TiMo (space group Pmmn), (010) surface, 11.0 Å film by DFT-HSE06 → average DOS within approximately ±0.2 eV of the Fermi level 0.821 states/eV per atom
Ta2Ru(101) slab (space group P4/mmm), 12.1 Å film by r²SCAN+SOC → workfunction 4.23 eV
SnGe4Si7 (space group P3m1), As on the Si site (site 1 of 7), 1 in 28 by DFT-r2SCAN → unit-cell parameter a 3.974 Å, lattice parameter c 19.39 Å, average nearest-neighbor distance at the 4-coordinate dopant site 2.505 Å, relative change in mean atomic volume 0.365 %
Ge5Si7 (space group P2), neutral Si vacancy (site 2 of 5), 48-atom cell, Ge-rich by r²SCAN+SOC (remark: doubtful: it includes the strain energy of another functional's geometry) → formation energy E_f 3.52 eV
MgSc5Ni6 (space group Immm) by DFT-PBEsol → average DOS within approximately ±0.4 eV of the Fermi level 0.646 states/eV per atom
Ni5Al (space group P-62m) by DFT-PBEsol → net spin moment 0.15 μB per atom
calcite-type FeBO3 (space group R-3c), Sn on the Fe site, 1 in 8 by AM05 (remark: doubtful: it includes the strain energy of another functional's geometry) → energy of substitution -0.60 eV
Au3Ag8(100) slab (space group C2/m), 8.7 Å film by AM05 (remark: doubtful) → average DOS within approximately ±0.2 eV of the Fermi level 0.269 states/eV per atom
LaAgSeTe(11-20) slab (space group R-3m), 11.8 Å film by mBEEF → theoretical E_g (direct) 1.898 eV
CeNi2Si2 (space group I4/mmm), neutral Si vacancy, 25-atom cell by r²SCAN+rVV10 → average DOS within approximately ±0.4 eV of the Fermi level 1.456 states/eV per atom
stibnite Sb2S3 (space group Pnma), Se on the S site (3-fold site), 1 in 24 by r²SCAN+D4 → theoretical width of the largest electronic gap close to E_F 1.478 eV, theoretical highest occupied to lowest unoccupied eigenvalue gap 1.478 eV; vs lab value: undoped Sb2S3 (stibnite, Pnma): band gap = 1.72 eV
ordered CdS0.75Te0.25(11-20) slab (space group R3m), 8.5 Å film by DFT-r2SCAN → surface energy per unit area 0.32 J m⁻²
LaNiAs2 (space group P4/nmm) by DFT-PBEsol → theoretical band-gap energy 0.00 eV
Ta3W3B4 (space group C2) by SOGGA11 → average DOS within approximately ±0.4 eV of the Fermi level 0.319 states/eV per atom
HoIn3 (space group Pm-3m), (111) surface, 5.3 Å film by BEEF-vdW (remark: doubtful: the average over energy may be far from the value at the Fermi level itself, and can even change the other way) → average DOS within approximately ±0.2 eV of the Fermi level 2.112 states/eV per atom
Mg4In3 (space group P63/m), Ag substituting for Mg (next to 9 In and 3 Mg), 1 in 16 by DFT-PBEsol (remark: doubtful) → energy of substitution 0.12 eV